* AlMe2Cl adsorbed on bare Si0.5Ge0.5(100), with buckled dimers (p(2×2)), coverage 0.82 per nm², intact: RPA+rSE@PBEsol//r²SCAN+rVV10 (remark: not checked against measurements; one random arrangement of the alloy; counts from the monomer, though the vapour can be largely dimers; at best metastable, as a reacted form is lower in r2SCAN+rVV10) binding energy to the surface (negative if bound) -1.80 eV
* gaseous Ti(OMe)4(OH2)⁻, doublet, in loosely held pieces, anion of: aquatetramethoxotitanium: ωB97X-D3(BJ) zero-point vibrational energy 5.144 eV